DFT results

Compound; Symmetry; System; Method; Remark; Result
Cl-passivated Si(111); -; reaction SiCl2(g) + Cl* → SiCl3* (insertion in a surface bond) at a surface Si atom, surface cell area 1.15 nm²; transition-state theory on HSE06-D3(BJ)//r2SCAN+rVV10; not checked against measurements; "log10 of the surface reaction rate constant in s⁻¹, starting from the adsorbed state, at 800 °C 6.8; log10 of the surface reaction rate constant in s⁻¹, starting from the adsorbed state, at 1000 °C 7.4"
La4Al5Br2; Cmmm; r2SCAN structure, axes c < a < b; LAK + Boltzmann transport with a constant mean free path; "the same calculation in r2SCAN missed its lab check; so anisotropic that a polycrystal's value can lie far from the mean"; "Hall carrier concentration nH at 295 K (from the magnitude of the mean RH) 0.587 ×10²² cm⁻³; Hall-effect mobility at 295 K per nm of carrier mean free path 2.04 cm²/(V s)"
isolated neutral F–Cs atom pair; -; lowest state found, referenced to the free atoms; scalar-relativistic ωB97M-V; not checked against measurements; "pair potential V(r) at r = 1.1 Å 45.98 eV; pair potential V(r) at r = 1.2 Å 27.10 eV; pair potential V(r) at r = 1.3 Å 15.60 eV; pair potential V(r) at r = 1.4 Å 8.422 eV; pair potential V(r) at r = 1.5 Å 3.781 eV; pair potential V(r) at r = 1.6 Å 0.662 eV"
(2×2)-O/Ru(0001) (0.25 ML, hcp hollow); -; N atom (bonded to 3 Ru of the surface) of adsorbed atomic N, coverage 0.99 × 10¹⁴ cm⁻²; RPBE ΔSCF on r2SCAN+rVV10 geometries; -; binding energy Eb of the nitrogen 1s level with respect to the Fermi energy after calibration to one experimental line 396.97 eV
a-HfO2 on a-In3GaZn2O8; -; "Hf atom (bonded to 6 O at 1.98 to 2.51 Å; 2.5 Å from the defect's centre; 2.5 Å into the amorphous HfO2 from the interface) at interstitial H (charge +1; 0.2 Å into the amorphous HfO2 from the interface) in a stack"; HSE06 ΔSCF; "atoms' shifts narrowly missed their lab check; one small model of the interface; the frozen core made Hf's shifts 21% too large in test molecules"; ΔEB(Hf 4f) relative to the same atom in the defect-free system 0.45 eV
monoclinic InGaZnO4; P2/m; N–N defect pair (N_O–N_O), Ga and Zn ordered in rows, charge +1, Ci but nearly C2h symmetry, local vibrational mode: the 2nd highest of 3 found about its light atoms; r2SCAN; "its lab check passed, but had no case like this; the defect has a further local mode, which wasn't calculated"; "ω_harm 764 cm^-1; harmonic frequency with ¹⁵N substituted for ¹⁴N at both N atoms of the defect 750 cm^-1"
cyclopentadiene adsorbed on Co/Si-terminated CoSi(100); -; -; rev-vdW-DF2; this method missed its lab check on binding energies; "ΔG of adsorption at 200 °C and a pressure of 10 Pa, harmonic adsorbate model -0.14 eV; ΔG of adsorption at 300 °C and a pressure of 10 Pa, harmonic adsorbate model 0.15 eV; ΔG of adsorption at 400 °C and a pressure of 10 Pa, harmonic adsorbate model 0.43 eV"
gaseous Si(O)HBr; -; name: bromohydridooxosilicon; CCSD(T)//ωB97X-D3(BJ); not checked against measurements; "vertical first electron affinity 0.17 eV; adiabatic electron affinity Eea 1.37 eV; anion vertical detachment energy 2.41 eV"
H-transfer step from adsorbed AlHI to the Cu(111) surface, AlHI* → AlI* + H*; -; -; RPBE//rev-vdW-DF2; "this method puts whole depositions too far uphill; an adsorbate has partly split"; reaction energy with each species adsorbed separately -0.34 eV
orthorhombic Ni5Al3; Cmmm; chemical (antisite) disorder, LRO parameter 0.76, ordered = 1, random = 0, no phonons, orientation-averaged; LDA + Kubo-Greenwood on PBEsol geometries; "not checked against measurements; a cell changed shape, which a film might not allow"; electrical resistivity in the T → 0 limit 77.3 μΩ cm
(111)-oriented TiN with one NH on every N site of the next growth layer; -; "surface N atom (bonded to 3 Ti, and to Si of the adsorbate; 0.1 Å above the adsorbate-free surface's top heavy atom) beside the adsorbed product of the step N-H* + SiMe3(NMe2) → N-SiMe3* + HNMe2, coverage 1.08 × 10¹⁴ cm⁻²"; r2SCAN on r2SCAN+rVV10 geometries; "an idealized termination; the product may have lower forms"; "initial-state Bader charge of N (no core hole) -1.87 e; Q_Bader of N (final state, incl. core-hole charge) -1.54 e"
amorphous HfO2 with 6.7 OH per nm²; -; "reaction [C2H5S]* + HfCp(NMe2)3 → NMe2* + [C2H5S]Hf(C5H5)(NMe2)2 (HfCp(NMe2)3 = (cyclopentadienyl)tris(dimethylamido)hafnium) at a full inhibitor layer of ethanethiol (bound by EtSH + OH* → C2H5S* + H2O; 3.3 per nm²), less one molecule per cell,, 1.19 nm² cell, gas at 10 Pa"; transition-state theory on HSE06-D3(BJ)//r2SCAN+rVV10; "not checked against measurements; a lower path may exist; from a constrained structure, not a true saddle; one patch of a glass that a learned potential made; the products lie above the transition state; with estimated vibrations"; "Arrhenius activation energy Ea with the adsorbed state as initial state, T = 250 °C 1.10 eV; lg(k/s⁻¹) for the reaction starting from the adsorbed state, 250 °C -2.5; lg(k_rev/s⁻¹), T = 250 °C 5.4; log10 of the fraction of impinging molecules that react at 250 °C -8.6"